Simulation summary

Task: estimate the PBEsol result for edgarbaileyite (Hg<sub>6</sub>Si<sub>2</sub>O<sub>7</sub>) (biaxially strained by -2% in the (010) plane).
Answer: longest Hg bond length in the first coordination shell 2.123 Å and strain perpendicular to the (010) plane 4.136 %

Q: What does rigid-ion Morse (force field) give for cuprite dicopper oxide (-0.75% strain applied along the [001] axis) (remark: without LO-TO splitting)?
A: The maximum zone-center phonon frequency (no LO-TO splitting) is 708 cm⁻¹.
In experiments on unstrained Cu2O (Pn-3m), the highest zone-centre phonon is 79 meV (Γ4- (Γ15-) mode).